1. InGa5Te3Se3, neutral Se-on-Te antisite (site 1 of 3) in a sheet, 36-atom cell: r²SCAN out-of-plane distance between the outermost atoms 5.524 Å, average nearest-neighbor outward relaxation at the defect site -0.037 Å, largest host-atom relaxation distance 0.079 Å
2. germanium telluride, V_Te× in a sheet, cell size N_atoms = 32: r²SCAN out-of-plane distance between the outermost atoms 1.578 Å, average nearest-neighbor outward relaxation at the defect site -0.658 Å, largest host-atom relaxation distance 0.671 Å
3. magnesium manganese chloride Mg₂MnCl₆, V_Cl× (next to 1 Mg and 2 Mn) in a sheet, cell size N_atoms = 27: HSE06 out-of-plane distance between the outermost atoms 2.838 Å, average nearest-neighbor outward relaxation at the defect site -0.047 Å, largest host-atom relaxation distance 0.151 Å
4. AsSe₂, V_Se× (next to 1 As) in a sheet, cell size N_atoms = 30: r²SCAN out-of-plane distance between the outermost atoms 3.413 Å, largest host-atom relaxation distance 0.633 Å
5. lead zinc telluride PbZnTe₂, V_Pb× in a sheet, cell size N_atoms = 36: r²SCAN out-of-plane distance between the outermost atoms 5.162 Å, average nearest-neighbor outward relaxation at the defect site -0.181 Å, largest host-atom relaxation distance 0.280 Å
6. chromium palladium telluride Cr₂PdTe₆, V_Te× in a sheet, cell size N_atoms = 36: r²SCAN out-of-plane distance between the outermost atoms 3.389 Å, average nearest-neighbor outward relaxation at the defect site 0.167 Å, largest host-atom relaxation distance 0.192 Å
7. ordered W₀.₅Mo₀.₅Se₀.₅Te₁.₅, V_W× in a sheet, cell size N_atoms = 36: r²SCAN out-of-plane distance between the outermost atoms 3.754 Å, average nearest-neighbor outward relaxation at the defect site -0.102 Å, largest host-atom relaxation distance 0.498 Å
8. K2NaScF6, (100) film, about 12 Å thick, with H for the outermost F: PBEsol out-of-plane distance between the outermost atoms 11.26 Å, substituent–host NN distance in the slab 1.904 Å
9. vanadium diselenide, Vac_Se× in a sheet, cell size N_atoms = 36: PBEsol out-of-plane distance between the outermost atoms 3.278 Å, average nearest-neighbor outward relaxation at the defect site 0.340 Å, largest host-atom relaxation distance 0.923 Å
10. vanadium chromium sulfide V₂CrS₆ (C2/m), 2D form, 2-layer-thick film: r2SCAN+D3(BJ) out-of-plane distance between the outermost atoms 8.823 Å, average interlayer spacing 5.874 Å
11. SnZrO3 (R-3), sheet, 3 layers: r2SCAN+rVV10 (remark: doubtful: the cell may not be fully relaxed) out-of-plane distance between the outermost atoms 17.83 Å, average interlayer spacing 6.724 Å
12. NbPo₂H (R3m), 2D form, 1L: HSE06+D3 out-of-plane distance between the outermost atoms 3.995 Å, lattice parameter along the a axis 3.640 Å